Simulation summary

B2 ScCu (space group Pm-3m); r²SCAN (remark: without LO-TO splitting); highest-frequency Γ mode without LO–TO splitting 191 1/cm